Simulation summary

At the PBEsol level, an As_{S} center in tetragonal Li₂K₂SSe (space group P4mm) (1 in 4) shows a total magnetization of the cell of 1 μB and a largest local magnetic moment (spin contribution) of 0.418 μB.
According to rVV10, a Cr_{Cu} center in monoclinic AuCuF₅ (space group C2/c) (1 in 4) has a total magnetization of the cell of 5 μB.